| compound | space group | functional | lightness (L*) | color coordinate a* | CIE b* | C* |
|---|---|---|---|---|---|---|
| TiAuSi2 | Cmcm | r2SCAN | 80 | -3 | 1 | 3 |
| hexagonal BaAlSi | P6₃/mmc | r2SCAN | 67 | -1 | 0.00 | 1 |